1. Fm-3m Rh2P(110) on Cmcm NiB(111): r2SCAN+rVV10 work of separation 2.96 J/m², shortest distance across 2.01 Å, contact potential -0.448 eV
2. fcc Ag(111)/monoclinic Zn2V2O7(110): r2SCAN+rVV10 with HSE06 band edges (remark: this method failed a lab check: a barrier's change between two metals on one substrate) electron barrier 0.393 eV, hole barrier 3.06 eV
3. tetragonal W5Si3(101)/cubic LaCd(111) interface: r2SCAN+rVV10 work of separation 2.82 J/m², shortest distance across 2.82 Å, contact potential 2.23 eV
4. Im-3m Nb(110) on Fd-3m LaRu2(111): r2SCAN+rVV10 work of separation 3.44 J/m², shortest distance across 2.48 Å, contact potential 2.60 eV
5. trigonal Cs2PtC2(11-20)/orthorhombic FeP2(010) interface: r2SCAN+rVV10 with HSE06 band edges valence offset (film less substrate) 0.856 eV, conduction offset (film less substrate) 0.756 eV
6. Fm-3m Mg2Ge(111) on P42/mbc PdSe(100): r2SCAN+rVV10 work of separation 1.40 J/m², shortest distance across 2.46 Å, interface dipole -2.17 eV
7. rhombohedral NaRhO2(10-11)/orthorhombic CaSO4(001) interface, fit 2: r2SCAN+rVV10 work of separation 0.368 J/m², shortest distance across 2.19 Å, interface dipole -0.620 eV
8. MoSi2 on Ga2AsSb(001): r²SCAN interface energy 1.79 J/m²
9. Fm-3m Mg2Ge(110) on Fm-3m MgO(100): r2SCAN+rVV10 with HSE06 band edges valence offset (film less substrate) 3.49 eV, conduction offset (film less substrate) -2.78 eV
10. trigonal Ge2As2Te5(0001)/cubic CdS(111)A interface: r2SCAN+rVV10 with HSE06 band edges valence offset (film less substrate) 0.608 eV, conduction offset (film less substrate) -1.05 eV
11. rhombohedral La2Ni16Ga(12-32) surface (space group R3m): r²SCAN surface energy 1.90 J/m2
12. cubic Cu3TaSe4(110)/rhombohedral KSmS2(10-14) interface: r2SCAN+rVV10 work of separation 0.618 J/m², shortest distance across 2.20 Å, interface dipole 0.426 eV